{"formula": "BaIn₂O₄", "sg": "P6₃22", "xc": "HSE06 hybrid DFT", "formation enthalpy [eV per atom]": -1.77}
{"formula": "ScAuO₂", "sg": "R3̄m", "case": "under biaxial strain of +3% in the (0001) plane", "xc": "MN12-SX", "theoretical lowest direct band-gap energy E_dir [eV]": 3.212}
{"formula": "CsNaMnTe₂", "sg": "I4̄m2", "xc": "HSE06 hybrid DFT", "lattice constant a [angstrom]": 4.806, "c lattice constant [angstrom]": 15.80, "mass per unit volume [g/cm^3]": 4.242, "average distance from each atom to its closest neighbor [angstrom]": 3.149, "average distance from Na to its 4 nearest neighbors [angstrom]": 2.910}
{"formula": "BaIr", "sg": "R3̄m", "case": "pressure: 8 GPa", "xc": "vdW-DF", "remark": "doubtful", "magnetic moment [μ_B/atom]": 0.00}
{"formula": "Mg3ZnGe2O8", "sg": "R-3m", "xc": "SevenNet-l3i5 (machine-learned potential)", "V/N [Å³ per atom]": 10.5}
{"formula": "KPbIrH₆", "sg": "P3m1", "xc": "mBJ", "conduction-band effective mass [m0]": 0.83}
{"formula": "MgZn2WN4", "sg": "I-42m", "xc": "DFT (PBEsol)", "V/N [Å³ per atom]": 12.3}
{"formula": "La2Al3Ga", "sg": "Pmm2", "case": "on the lattice of La2Al3Si", "xc": "HISS", "remark": "doubtful", "DOS near EF (about ±0.2 eV) [states/eV per atom]": 0.451}
{"formula": "NaCu₂PSe₂S₂", "sg": "Fmm2", "xc": "HSE06 hybrid DFT", "V/N [Å³ per atom]": 20.9}
{"formula": "TaV₂Si₆", "sg": "C222", "case": "at the lattice parameters of TaNb₂Si₆", "xc": "DFT (PBEsol)", "λep": 0.404, "conduction-electron mean free path at 300 K [nm]": 4.174}
{"formula": "La₂Cr₂O₃Se₂", "sg": "I4/mmm", "xc": "HSE06 hybrid DFT", "remark": "not the ground state", "V/N [Å³ per atom]": 17.8}
{"formula": "CoNi₃Ga₄Ge₄", "sg": "I4̄2m", "xc": "DFT-LDA", "remark": "doubtful: it includes the strain energy of another functional's geometry", "formation enthalpy [eV per atom]": -0.25}
{"formula": "Ba₂SrCu₃O₆", "sg": "C2/m", "xc": "DFT-LDA", "DOS near EF (about ±0.4 eV) [states/eV per atom]": 0.328}
{"formula": "2H-WSe2", "sg": "P63/mmc", "case": "+0.5% uniaxial strain along [11-20]", "observed": "WSe2 (P63/mmc): band gap 1.2 eV (n-type)", "xc": "r2SCAN+D3(BJ)", "theoretical band gap [eV]": 1.10}
{"formula": "InGaNBi", "sg": "P3m1", "xc": "HSE12s", "V/N [Å³ per atom]": 23.1}
{"formula": "BaY3Pd", "sg": "Pm-3m", "xc": "DFT (PBEsol)", "bulk modulus B [GPa]": 45}